Simulation summary

At the DFT (r2SCAN) level, an In atom (bonded to 5 O; 2.52 Å from the defect) at interstitial H (charge -1; as H on metal; nearest metals Ga at 1.6 Å, In at 2.5 Å, In at 2.8 Å, In at 3.0 Å and Ga at 3.2 Å) in amorphous ternary oxide containing indium and gallium in a mole ratio of 2 to 1 (remark: not checked against measurements; a learned potential made the glass; usually not the lowest form at this charge; without the cell's charged background, about 0.2 eV higher per unit of positive charge; with the core hole its sign may differ) shows an initial-state In 1s core-level shift (CLS) from the mean In binding energy in the defect-free film of 0.10 eV and an initial-state In 1s core-level shift (CLS) from the same atom's binding energy in the pristine structure of -0.11 eV.